First-principles data

GaN, gallium-site calcium next to gallium-site manganese, charge +1, spin 1, about Cs symmetry, nucleus: Mn with 4 N at 1.73 to 1.83 Å, part of the defect and with the most spin
functional: r2SCAN on HSE06 geometries
remark: transition-metal guests' couplings missed their lab check; the orbital term is left out, and may be large
isotropic hyperfine constant a of ⁵⁵Mn: -55.6 MHz
axial hyperfine constant b(⁵⁵Mn) (A∥ = A<sub>iso</sub> + 2b): 13.8 MHz